When Pb4 S1 Se2 Te1 [F222] is calculated with DFT (r2SCAN) (remark: doubtful), the conduction-band effective mass is 0.17 m_e.
We ran DFT (LDA) on In1 Ni3 [Pm-3m] and found that its net magnetization is 0.16 Bohr magnetons per atom.
We ran DFT (r2SCAN) on Co3 Cu1 Ni3 Pt1 [Fmmm] and found that its cell volume per atom is 11.6 Å^3/atom.
We ran HSE06+D3 on HfSnPtSe6 [R3] (at 4 GPa) and found that its theoretical minimum direct band gap is 1.633 eV.